Simulation summary

Task: estimate the LAK on r²SCAN geometries result for an O atom (of a hydroxyl; neighbours In at 2.08 Å (which has 4 O), In at 2.18 Å (6 O); H at 0.977 Å; 0.98 Å from the defect) at interstitial H (charge -1; as a hydroxyl; nearest metals In at 2.6 Å, Zn at 2.7 Å, In at 2.7 Å, Ga at 3.0 Å and Ga at 3.1 Å) in amorphous InGaZnO₄ with a low mass density of 4.75 g cm⁻³ (remark: such values missed their lab check; a learned potential made the glass; metals trap two of the electrons, and in HSE06 such forms are almost never as stable as charge +1; the sign means little, as η is near 1).
Answer: quadrupole coupling C_Q of ¹⁷O -6.13 MHz and field-gradient asymmetry η 0.85